DFT results

Sn8S3Se3Te2 (Pm), uniaxially strained by +1.5% along [100] by optB88-vdW → volume 30.7 Å³/atom